DFT results

Compound, Space group, Case, Functional, Remark, Work function [eV]
LaIrGe, -, "(001) film, ~10 Å thick, indexed on the ordered crystal's axes, outermost La replaced by Y", HSE06, doubtful: this k-mesh is coarse for a metal, 3.9
SrYPt₂P₂(11-20) surface, P-3m1, 4.1 Å thin film, HISS, -, 3.7
NbMo₂S₂Se₄, Cm, "sheet, 1 layer thick", LDA, -, 5.8
Hf₂NiAsP(10-10) surface, P6₃/mmc, 6.5 Å thin film, r2SCAN, -, 4.0
Ti₃NbC₂N₂(11-20) surface, R3m, 6.1 Å thin film, r2SCAN, -, 3.6
Zr₂InN(11-20) surface, R-3m, 6.5 Å thin film, r²SCAN+SOC, -, 3.2
LaSb(110) surface, P4/mmm, 14.6 Å thin film, MGGAC, doubtful, 3.5
LaPtAuSi₂(100) surface, P4/nmm, 8.6 Å thin film, HISS+SOC, -, 4.3
Rh₂Ni₃, -, "(0001) film, slab thickness ca. 10 Å, Miller indices {111} in the underlying cubic lattice, Pt substitution at the outermost Ni positions", LDA, -, 6.0
PdAu, -, "(100) film, ~9 Å thick ({0001} of the parent hexagonal lattice), outermost Au replaced by Ag", HSE06, doubtful, 4.8
V8Cr, I4/mmm, "(100) surface, 13.3 Å film", r2SCAN, -, 3.8
Sr₄Au₂N(001) surface, I4/mmm, 15.7 Å thin film, HSE06, -, 2.6
Zr3O, -, "(11-20) film, about 11 Å thick", HISS, doubtful: this k-mesh is coarse for a metal, 3.4
YNi₄GaAl₂(10-10) surface, R-3m, 3.5 Å thin film, HSE06, -, 3.5
TaMoNiAl, F-43m, "(110) surface, 4.3 Å film", HSE06, -, 4.4
TaMo₃CN(100) surface, Imm2, 8.5 Å thin film, r2SCAN, -, 4.1